* process H₂O₂ + Si(OSiH₃)₄ → Si(OOH)(OSiH₃)₃ + SiH₃(OH) in the aqueous phase, undissociated solutes at 1 mol L⁻¹ in pure water, no explicit solvent molecules: DLPNO-CCSD(T)/CBS//B3LYP-D4 plus ωB97M-V/SMD solvation (remark: checked against only a few measurements) ΔG_rxn at 25 °C 33.1 kJ mol⁻¹
* aqueous reaction H3PO4 + In(OH)2(NHInCl2(H2O))(H2O) → P(O)(OH)2(OInCl2(H2O)) + In(OH)2(NH2)(H2O), undissociated solutes at 1 mol L⁻¹ in pure water, no explicit solvent molecules: LC-ωPBE-D3(BJ)/SMD//B3LYP-D4 (remark: checked against only a few measurements) ΔG_rxn at 25 °C -29.2 kJ mol⁻¹